DFT results

Within r2SCAN, CdSe (cadmium(II) selenide) (space group F-43m, cubic) (under uniaxial tension along [100], all other stress components relaxed) (remark: past the first instability in r2SCAN) is found to have a bond distance r_Cd–Se (bond with the largest elongation, ε_tensile = 42.5%) of 2.903 Å, a bond distance r_Cd–Se (bond with the largest elongation, ε_tensile = 45%) of 2.926 Å, a bond distance r_Cd–Se (bond with the largest elongation, ε_tensile = 47.5%) of 2.944 Å, a bond distance r_Cd–Se (bond with the largest elongation, ε_tensile = 50%) of 2.961 Å and a bond distance r_Cd–Se (bond with the largest elongation, ε_tensile = 52.5%) of 2.965 Å.